With r²SCAN, we obtain for Ba3MgS4 (I-43m) an E_form of -2.1 eV atom⁻¹.
Measurements on BaI2O6 (C2/c) find a formation enthalpy of -997.5 kJ/mol (298 K). With PBE, we obtain for BaI2O6 (C2/c) an E_form of -1.0 eV atom⁻¹.
Calculations on NaAgO2 (Cmme) with r²SCAN yield an E_form of -0.7 eV atom⁻¹.
Calculations on KOs(PO4)2 (C2/m) with HSE06 yield an E_form of -1.9 eV atom⁻¹.